Computed values

Bi2GaK3 (Ibam, No. 72) by r2SCAN+rVV10 => Ga–Bi nearest-neighbor distance 2.83 Å, K–Bi nearest-neighbor distance 3.47 Å
Sr4Te5Y (I4/m, No. 87) by r2SCAN+rVV10 => absorptive part of the interband relative permittivity at 3 eV 2.7, absorptive part of the interband relative permittivity at 5 eV 6.4
Y2Ag4Zn3 (Fmmm) by r2SCAN => worst-axis ρ_0λ 16.0 ×10⁻¹⁶ Ω m²
GeLa2Pt4Sb3 (P-4m2, No. 115) by r2SCAN => R at λ = 450 nm 46 %, R at λ = 550 nm 49 %, R at λ = 633 nm 46 %, R at λ = 650 nm 46 %
CaF10Hg4 (I4/m, No. 87) by r2SCAN => energy above the ground-state hull 0.0 meV per atom, cohesive energy of the solid 2.99 eV per atom, crystallographic density D_x 8.12 g/cc, formation energy with SOC -2.121 eV per atom
Cl8Hg2RbTl (P-1, No. 2) by r2SCAN+rVV10 => Hg–Cl nearest-neighbor distance 2.35 Å, Tl–Cl nearest-neighbor distance 2.47 Å, Rb–Cl nearest-neighbor distance 3.17 Å
C16H12N2S4 (P-1, No. 2) by r2SCAN+rVV10 => formation energy per atom 0.02 eV per atom
ordered Rb0.5K1.5AgSb (Pm, No. 6) by r2SCAN+rVV10 => electron effective mass along [010] 0.21 m0, m_e* (9° from [10−1]) 0.70 m0, m_e* (11° from [101]) 0.90 m0